Computed values

When a P4$_{2}$/mnm IrO$_{2}$ (101)/P6$_{3}$mc MgTe (10$\bar{1}$0) stack is calculated with r2SCAN+rVV10, the shortest interatomic distance across the interface is 1.94 Å and the interfacial dipole energy is -0.199 eV.
When Fm-3m CaF2(111) on Pm-3m KMgF3(100) is calculated with r2SCAN+rVV10 with HSE06 band edges, the valence-band edge of CaF$_{2}$ above that of KMgF$_{3}$ is -0.416 eV and the conduction-band edge of CaF$_{2}$ above that of KMgF$_{3}$ is -0.721 eV.
When a Fm$\bar{3}$m Ag (111)/Fm$\bar{3}$m K$_{2}$Te (111) stack is calculated with r2SCAN+rVV10, the shortest interatomic distance across the interface is 3.10 Å and the interfacial dipole energy is 2.54 eV.
We ran r2SCAN+rVV10 on a P4$_{2}$/mnm MgF$_{2}$ (110)/R$\bar{3}$m RbNdO$_{2}$ (0001) stack, lattice match 2 and found that its ideal work of separation (W$_{sep}$) is 0.203 J/m2, its shortest interatomic distance across the interface is 2.90 Å and its interfacial dipole energy is 0.552 eV.
We ran r2SCAN+rVV10 on Pnnm CaCl2(010) on Pnma SnSe(100), fit 2 and found that its ideal work of separation (W$_{sep}$) is 0.169 J/m2, its shortest interatomic distance across the interface is 3.20 Å and its interfacial dipole energy is 0.544 eV.
We ran r2SCAN+rVV10 on a Fm$\bar{3}$m Co$_{2}$MnSi (111)/Fm$\bar{3}$m CdF$_{2}$ (111) stack and found that its shortest interatomic distance across the interface is 1.99 Å and its interfacial dipole energy is -0.645 eV.
We ran r2SCAN+rVV10 on a F$\bar{4}$3m AlSb (110)/I$\bar{4}$2d AgAlTe$_{2}$ (110) stack and found that its ideal work of separation (W$_{sep}$) is 1.13 J/m2, its shortest interatomic distance across the interface is 2.64 Å and its interfacial dipole energy is 0.0580 eV.
When In$_{0.25}$Al$_{0.75}$As$_{0.375}$P$_{0.625}$/ZnS$_{1-x}$Te$_{x}$ (x = 0.5625) grown on GaAs(110) is calculated with HSE06 + spin-orbit coupling, the valence-band edge of In$_{0.25}$Al$_{0.75}$As$_{0.375}$P$_{0.625}$ above that of ZnS$_{0.4375}$Te$_{0.5625}$ is -0.218 eV, the theoretical band gap of In$_{0.25}$Al$_{0.75}$As$_{0.375}$P$_{0.625}$ is 2.01 eV and the theoretical band gap of ZnS$_{0.4375}$Te$_{0.5625}$ is 2.04 eV.